Compound  Space group  Case  Method  Remark  Result
Cu₄Nb₅Si₄  I4/m, No. 87  Au_Cu, 25% Au  DFT-PBEsol  -  N(E) within ~0.4 eV of EF 0.354 states/eV per atom
Pb3Sn3SeTe5  P2/m  neutral Pb vacancy (next to 2 Se and 4 Te), 24-atom cell  DFT-HSE06  -  calculated maximum gap around the Fermi energy 0.402 eV; calculated energy gap between occupied and unoccupied states 0.000 eV
Ag₈Au  -  (110)-oriented film, about 12 Å thick ({100} on the underlying cubic axes)  DFT (LDA)  -  electron work function 4.7 eV
CuHfInSe₃  Cmcm, No. 63  Cu_Hf⁰, 36-atom cell, from the pure elements  vdW-DF2  doubtful: it includes the strain energy of another functional's geometry  ΔEf 4.3 eV
Ge₂MnSe₄  R3̄m, No. 166  Al_Mn, 1 in 4  DFT-r2SCAN  -  N(E) within ~0.4 eV of EF 0.305 states/eV per atom; spin polarization ratio near the Fermi energy 34.34 %; net spin magnetization integrated over the cell 10.36 Bohr magnetons; largest atomic spin magnetic moment 3.863 Bohr magnetons
ScRu2CoGa4  R-3m  -  DFT-HSE06  doubtful: it includes the strain energy of another functional's geometry  ΔEf -0.4 eV/atom
Pu₄S₃Se  Pm3̄m, No. 221  -  DFT-HSE06  -  largest atomic spin magnetic moment 5.065 Bohr magnetons
HgSe₂Te₂Zn₃  P3m1, No. 156  Bi_Se (next to 4 Zn), 1 in 8  DFT-HSE06  doubtful  net spin magnetization integrated over the cell 0.000 Bohr magnetons; largest atomic spin magnetic moment 0.074 Bohr magnetons